Computed values

GGA-PBEsol predicts that the (110) facet of cubic Zr₄Au₂B in Fd-3m has a specific surface energy of 1.96 J m-2. r2SCAN+rVV10 gives the (11-21) surface of InTe in P63/mmc a specific surface energy of 0.48 J m-2. r²SCAN gives the (031) facet of orthorhombic Tm₃Mg₁₁ in Immm a specific surface energy of 0.88 J m-2. r2SCAN+rVV10 predicts that the (101) facet of orthorhombic InGe₂P in Pmn2₁ (remark: may be polar) has a specific surface energy of 1.05 J m-2.